Computed values

formula; symmetry; method; result
C5H13ClN2O2; P2_1, monoclinic; HSE; "calculated least direct gap 6.68 eV; calculated band gap with spin-orbit coupling 6.67 eV"
Ba4ZnIr3O12; R-3m; HSE; calculated least direct gap 0.81 eV
Na8CeSi6O18; R-3m, rhombohedral; HSE; "calculated least direct gap 3.95 eV; calculated band gap with spin-orbit coupling 3.87 eV"
Ag3As11; Cm, monoclinic; HSE; "calculated least direct gap 1.19 eV; calculated band gap with spin-orbit coupling 0.77 eV"
Ca3Sn2S7; Ima2; HSE; "calculated least direct gap 3.14 eV; calculated band gap with spin-orbit coupling 3.14 eV; calculated least direct gap with spin-orbit coupling 3.14 eV"
CaMn2As2; P-3m1; HSE; calculated least direct gap 2.14 eV
RbBiOsO6; P312; HSE; "calculated least direct gap 1.36 eV; calculated band gap with spin-orbit coupling 0.96 eV; calculated least direct gap with spin-orbit coupling 1.16 eV"
Na3Al2(PO4)2F3; Cmc2_1, orthorhombic; HSE; "calculated least direct gap 6.76 eV; calculated band gap with spin-orbit coupling 6.75 eV"
AgMn2PaO6; R3, rhombohedral; HSE; "calculated least direct gap 1.90 eV; calculated band gap with spin-orbit coupling 1.57 eV"
RaTeO3; P2_1/m, monoclinic; HSE; "calculated least direct gap 4.14 eV; calculated band gap with spin-orbit coupling 4.06 eV; calculated least direct gap with spin-orbit coupling 4.12 eV"
Gd2GeAt2; R-3m, rhombohedral; r2SCAN+rVV10; "calculated least direct gap 0.40 eV; calculated band gap with spin-orbit coupling 0.09 eV"
Ba2ZnH6; Fm-3m, cubic; HSE; "calculated least direct gap 2.77 eV; calculated band gap with spin-orbit coupling 2.77 eV"
FeSbSe; P21/c; GW (G0W0 from r2SCAN); "calculated least direct gap 0.83 eV; quasiparticle weight at valence top 0.66; quasiparticle weight at conduction bottom 0.67; calculated band gap with spin-orbit coupling 0.78 eV; calculated least direct gap with spin-orbit coupling 0.82 eV"
CsNb4Cl11; Pmma; HSE; "calculated least direct gap 1.34 eV; calculated band gap with spin-orbit coupling 1.31 eV"
PaCu4Ag; F-43m, cubic; HSE; "calculated least direct gap 0.80 eV; calculated band gap with spin-orbit coupling 0.48 eV; calculated least direct gap with spin-orbit coupling 0.56 eV"
BaCaPa2O7; I-4m2, tetragonal; HSE; "calculated least direct gap 5.05 eV; calculated band gap with spin-orbit coupling 4.62 eV; calculated least direct gap with spin-orbit coupling 4.65 eV"